{"compound": "InGa3Al2P6", "space_group": "P3m1", "method": "GGA-PBEsol", "remark": "doubtful", "direction-averaged optical dielectric constant": 9.831, "lattice thermal conductivity at 300 K, averaged over x, y and z [W m⁻¹ K⁻¹]": 31.28, "300 K lattice thermal conductivity (LTC) transverse to the c axis [W m⁻¹ K⁻¹]": 38.13, "κ_L along the c axis at 300 K [W m⁻¹ K⁻¹]": 17.59, "isotopically pure lattice thermal conductivity κ_pure at 300 K, averaged over x, y and z [W m⁻¹ K⁻¹]": 31.88, "directionally averaged long-wavelength refractive index": 3.135}
{"compound": "HfNi₂Cu", "space_group": "I4/mmm", "method": "HSE", "volume per atom [Å3/atom]": 13.2}
{"compound": "LaAlSe₂", "space_group": "Pmn2₁", "method": "PBEsol+D3", "volume per atom [Å3/atom]": 23.4}
{"compound": "Zr₂TiSn", "space_group": "P4/mmm", "method": "SevenNet-l3i5 (machine-learned potential)", "lowest Γ-point phonon frequency excluding acoustic modes (imaginary reported as negative) [cm-1]": 111.4}